RPBE at r2SCAN's lattice predicts that a defect pair of N incorporated on the O sublattice and Al incorporated on the Y sublattice in cubic Y2O3 (Ia-3, No. 206) (charge state +2, C1 symmetry) has a N-O bond distance at the defect site of 1.422 Å and an average Al–O bond length over 3 bonds to the defect Al of 1.818 Å.

RPBE at r2SCAN's lattice predicts that a defect pair of N incorporated on the O sublattice and Al incorporated on the Ti sublattice in anatase (TiO2) (+1 charge state, slightly distorted from Cs to C1 symmetry) has a N-O bond distance at the defect site of 1.346 Å and an average Al–O bond length over 2 bonds to the defect Al of 1.786 Å.

DFT-r2SCAN predicts that N incorporated on the O sublattice in monoclinic ZrO2 (C1-symmetric defect at the 3-fold O site, q = +2) has a N-O bond distance at the defect site of 1.387 Å and a net integrated spin magnetization of 1 μ_B.